{"formula": "LiAg", "sg": "#123", "xc": "DFT (PBEsol)", "remark": "doubtful: the cell and its end members may not have kept one structure", "mixing energy relative to Li and Ag in the Fm-3m structure [meV atom⁻¹]": -183.5}